Calculated properties

Mg5ZnGa2 in P63/mmc, Cu substituting for Zn, 1 in 6 / DFT-PBEsol (remark: doubtful) / substitution energy -0.25 eV
rhombohedral Al$_4$NiIrRu$_2$ in R$\bar{3}$m, no. 166, V$_\text{Al}^{0}$ (14-fold site), 32-atom cell, from the pure elements / DFT-r2SCAN / defect formation energy 4.03 eV
monoclinic Pb$_3$MgS$_4$ in C2/m, no. 12, Ga$_\text{Mg}$, 1 in 6 / DFT (LDA) (remark: doubtful: it includes the strain energy of another functional's geometry) / substitution energy 2.41 eV
Nb2Co2GaSb in I-42d / SevenNet-l3i5+D3(BJ) (machine-learned potential) / lowest optical phonon frequency at Γ (imaginary shown as negative) 90.17 1/cm
hexagonal SnPt$_2$Y in P6$_3$/mmc, no. 194, (10$\bar{1}$0) facet, 3.9 Å film / DFT-r2SCAN / work function φ 3.84 eV
rhombohedral NiRhBa$_2$ in R3m, no. 160, V$_\text{Ba}^{0}$ (site 1 of 2), 28-atom cell, from the pure elements / r2SCAN+rVV10 (remark: doubtful: it includes the strain energy of another functional's geometry) / defect formation energy 2.81 eV
KClF2 in R-3m, (11-20) surface, 10.8 Å film / r2SCAN+D3(BJ)-ATM / CBM depth below vacuum 3.04 eV
orthorhombic CoFe$_2$Mn$_2$ in Fmmm, no. 69, (010) facet, 5.9 Å film / SOGGA (remark: doubtful) / net magnetic moment μ 1.14 μB/atom
monoclinic Ca$_4$PAsBr$_2$ in P2/m, no. 10, Se$_\text{Br}$ (site 2 of 2), 1 in 8 / DFT-PBEsol (remark: doubtful) / net spin magnetization integrated over the cell 0.164 μB / largest local magnetic moment (spin contribution) 0.018 μB
orthorhombic GaIn$_4$P$_4$As in Imm2, no. 44, (010) facet, 8.2 Å film / DFT-HSE06 / ionization energy 5.53 eV
trigonal GaIrSrO$_6$ in P312, no. 149, Pb$_\text{Ga}$, 1 in 6 / DFT-r2SCAN / substitution energy 2.31 eV
Al$_3$IrLa, (100)-oriented slab, about 9 Å thick, with In for the outermost Al / rVV10 / calculated band gap 0.00 eV